{"formula": "Ba2La2Mn4O11", "sg": "I4/mmm", "xc": "r2SCAN+U", "ΔEf [eV atom⁻¹]": -2.81}
{"formula": "BiTeI", "sg": "P3m1", "xc": "r2SCAN+rVV10", "ρ [g/cm3]": 6.68, "energy above the convex hull of competing phases [meV per atom]": -31, "atomisation energy per atom [eV atom⁻¹]": 2.58, "observed": "density = 6.91 g/cm³"}